Simulation summary

We ran DFT-HSE06 on CsLi3Sr4Cl12 (space group Im-3, no. 204) and found that its calculated band gap is 6.60 eV. We ran DFT-r2SCAN on SmPtAs (space group P63/mmc, no. 194) and found that its bulk modulus is 120 GPa. When La4PtGa12 (space group Im-3m, no. 229) is calculated with DFT-r2SCAN, the states at the Fermi level per eV per atom of its element (La 5d) is 0.27, the states at the Fermi level per eV per atom of its element (La 4f) is 0.076, the states at the Fermi level per eV per atom of its element (Pt 5d) is 0.10, the states at the Fermi level per eV per atom of its element (Ga 4s) is 0.046 and the states at the Fermi level per eV per atom of its element (Ga 4p) is 0.17. We ran DFT-r2SCAN on BaCa2Cu (space group Cmcm, no. 63) and found that its density is 3.08 g/cm³. We ran r2SCAN+rVV10 on Lu2Te5O13 (space group P-1, no. 2) and found that its energy above hull is 1 meV/atom, its cohesive energy is 4.83 eV/atom, its density is 6.78 g/cm³ and its formation energy with spin-orbit coupling is -1.880 eV/atom. When ReP2O7 (space group P-1, no. 2) is calculated with DFT-r2SCAN, the electron density of states mass is 3.7 m_e, the effective density of conduction states at 300 K is 1.8e+20 per cm³, the distance to the next conduction band of its spin is 0.05 eV, the hole mass is 6.7 m_e, the hole density of states mass is 9.3 m_e and the effective density of valence states at 300 K is 7.1e+20 per cm³. We ran DFT-r2SCAN on Ti4Au2Zn5 (space group P2/m, no. 10) and found that its states at the Fermi level per eV per atom of its element (Ti 3d) is 1.06, its states at the Fermi level per eV per atom of its element (Au 5d) is 0.11 and its states at the Fermi level per eV per atom of its element (Zn 3d) is 0.013. We ran r2SCAN+rVV10 on Ba6Bi2ON (space group Fm-3m, no. 225) and found that its field gradient Vzz (N) is 0.00 ×10²¹ V/m².